{"compound": "the aqueous cleavage of the Si-N bond of Si(OH)3-NHSiH3 (a cluster model of silicon nitride) by HF with acetic acid", "system": "3 further explicit waters, etchant at 1 mol/L, its parts already together, associative path", "method": "ωB97M-V/SMD//B3LYP-D4", "remark": "this method missed its lab check; ωB97M-V's Si-N barriers are far below those from measured etch rates", "largest free energy barrier at 25 °C measured from the reactants or any preceding minimum [kJ mol⁻¹]": 36.2, "decadic logarithm of the Eyring–Polanyi rate per bond in s⁻¹ at 25 °C with the pre-formed etchant complex at 1 mol dm⁻³": 6.5}
{"compound": "aqueous-phase reaction in which H2O2 oxidizes the Ge-H bond of a Ge(SiH3)2F-H cluster used to model SiGe", "system": "3 further explicit waters, etchant at 1 mol/L, a second alternative to the lowest path found, multistep oxidation", "method": "r2SCAN-D4/SMD//B3LYP-D4", "remark": "this method missed its lab check; rough, as a constrained structure stands in for a saddle; a closed shell was kept, though an open one is lower; ωB97M-V's barriers for Ge and SiGe are far above those from measured etch rates", "largest free energy barrier at 25 °C measured from the reactants or any preceding minimum [kJ mol⁻¹]": 86.3}